DFT results

Task: estimate the rev-vdW-DF2 result for Si(CH3)3(OH)/Mo(110).
Answer: shortest bond from adsorbate O to surface Mo 2.23 Å, longest C-Si bond length within the adsorbate 1.87 Å and Si-O bond length within the adsorbate 1.73 Å